Within LAK ΔSCF on r²SCAN geometries, an Al atom (bonded to 3 O at 1.84 to 1.87 Å; 1.6 Å from the defect's centre; 3.6 Å into the amorphous Al2O3 from the electrode's outer plane) at an O vacancy (2.2 Å into the amorphous Al2O3 from the electrode's outer plane) in a stack of amorphous Al2O3 between TiN(001) electrodes (remark: atoms' shifts narrowly missed their lab check; one small model of the interface; the stack has a lower, rebuilt form; the oxide's binding energies are probably too high) is found to have a Fermi-level-referenced Al 2p binding energy (calibrated with one measured line) of 75.49 eV.